Simulation summary

When OH-terminated Si(111) (one OH per top Si) with 0.9 OH per nm² replaced by F (surface area of 1.15 nm² per cell) is calculated with r2SCAN+rVV10 (remark: from a provisional projection), the pre-modification mean ICOHP of the Si-Si back bonds that survive, at surface Si that becomes bonded to 1 added F is -5.62 eV and the mean ICOHP of the intact Si–Si back bonds after modification, for surface Si bonded to 1 added F is -5.70 eV.